Calculated properties

## amorphous Si3N4 with 4.3 NH2 and 4.3 NH per 100 Å² of surface, diethyl disulfide adsorbed, A = 1.16 nm² per cell
r2SCAN+rVV10 results
remark: one patch of a glass that a learned potential made; the slab has a lower form
adsorption-induced change in cell dipole moment, positive with the positive end outward: 0.10 e Å
ΔZPE for adsorption: 0.03 eV
entropy of adsorption in the harmonic approximation at 250 °C and 1 bar: -170 J/(mol K)

## O-terminated TiN(111) with 1 ML O on the sites of the next N layer and H on 1/3 of the O atoms, acetic acid adsorbed, A = 0.93 nm² per cell
r2SCAN+rVV10 results
adsorption-induced change in cell dipole moment, positive with the positive end outward: -0.01 e Å
adsorption-induced work function change: 0.02 eV
ΔZPE for adsorption: 0.02 eV
entropy of adsorption in the harmonic approximation at 250 °C and 1 bar: -171 J/(mol K)

## OH-terminated amorphous Ta2O5 (4.7 OH nm⁻²), bis(tert-butylimido)bis(dimethylamido)molybdenum adsorbed, A = 1.27 nm² per cell
r2SCAN+rVV10 results
remark: a lower, reacted state exists; crowded by its periodic images; one patch of a glass that a learned potential made; the slab has a lower form
adsorption-induced change in cell dipole moment, positive with the positive end outward: 0.19 e Å
ΔZPE for adsorption: 0.13 eV
entropy of adsorption in the harmonic approximation at 250 °C and 1 bar: -267 J/(mol K)

## amorphous SiO2 with 4.1 OH per nm², ZrCl4 adsorbed, 1.45 nm² cell
r2SCAN+rVV10 results
remark: one patch of a glass that a learned potential made; the slab has a lower form
adsorption-induced change in cell dipole moment, positive with the positive end outward: -0.62 e Å
ΔZPE for adsorption: 0.04 eV
entropy of adsorption in the harmonic approximation at 250 °C and 1 bar: -181 J/(mol K)